Calculated properties

compound & space group & theory & remark & net moment [μB per atom] \\
\hline
RbZr2Ir3Pt2Al2As2 & P-3m1 & DFT-r2SCAN & - & 0.00 \\
Al$_2$Se$_3$ & Cc, #9 & DFT-HSE06 & - & 0.00 \\
NbTe$_2$Se$_2$ & C2/c, #15 & r²SCAN+rVV10 & - & 0.00 \\
RaHfN$_2$ & Pbca, #61 & DFT-r2SCAN & - & 0.00 \\
Ca8Cu2O9 & C2/m & DFT-r2SCAN & - & 0.00 \\
Ni$_{16}$Ge$_{15}$Bi & Pm, #6 & DFT-r2SCAN & - & 0.00 \\
La$_3$Co$_4$Si$_2$B$_2$Br & I$\bar{4}$m2, #119 & DFT-r2SCAN & - & 0.00 \\
rock-salt HfC & Fm-3m & DFT-PBEsol & - & 0.00 \\
RaTe & Fm-3m & r²SCAN+rVV10 & - & 0.00 \\
Ti$_2$Ta$_{18}$Hg$_3$Cd & P4mm, #99 & DFT-r2SCAN & - & 0.00 \\
TlAg$_{16}$Ga$_7$B$_8$O$_{32}$ & P1, #1 & r²SCANh & - & 0.00 \\
Ca$_5$GdF$_{12}$ & R32, #155 & DFT-r2SCAN & the magnetic order is undecided & 0.37 \\
ZnCoS2 & I-42d & r²SCAN+rVV10 & - & 0.00 \\
GeO2 & I41/amd & DFT-r2SCAN & - & 0.00 \\
TlInSe$_2$ & C2/c, #15 & r²SCAN+rVV10 & - & 0.00 \\
V$_{17}$S$_{32}$ & C2/m, #12 & DFT-r2SCAN & - & 0.43 \\
LiBeGa$_4$As$_5$ & I$\bar{4}$, #82 & DFT-r2SCAN & - & 0.00 \\
CeTh$_3$C$_4$ & P4/mmm, #123 & r²SCAN+rVV10 & - & 0.00 \\
Cs$_2$Ba$_2$TiNb$_2$O$_{10}$ & Cmce, #64 & DFT-r2SCAN & - & 0.00 \\
Cs$_2$ZnBe$_2$Te$_4$ & Ibam, #72 & r²SCAN+rVV10 & - & 0.00 \\
HgZr4N3 & R3m & DFT-r2SCAN & - & 0.00 \\
HgCdBe$_3$Se$_5$ & P2$_1$, #4 & r²SCAN+rVV10 & - & 0.00 \\
LiMg$_2$Al$_2$PTe$_4$ & P2$_1$, #4 & DFT-r2SCAN & - & 0.00 \\
Hf$_5$BN$_3$ & Cm, #8 & DFT-r2SCAN & - & 0.00 \\
Cu$_2$MgGeTe$_4$ & I$\bar{4}$, #82 & DFT-r2SCAN & - & 0.00 \\
KCu$_4$Au$_4$ & Cmmm, #65 & r²SCAN+rVV10 & - & 0.00 \\
CaSiP$_2$ & I$\bar{4}$2d, #122 & HSEsol & - & 0.00 \\
Sr$_7$Ru$_2$O$_{12}$ & Pbam, #55 & DFT-r2SCAN & - & 0.00 \\
Ca$_3$Cd$_7$(OH)$_{10}$Cl$_{10}$ & P2$_1$/m, #11 & HSE06+D3 & - & 0.00 \\
bct In & - & DFT-r2SCAN & - & 0.00 \\
LaRu$_2$P$_2$ & P2$_1$/m, #11 & DFT-r2SCAN & - & 0.00 \\
TiTaW$_2$ & Fm$\bar{3}$m, #225 & DFT-r2SCAN & - & 0.00 \\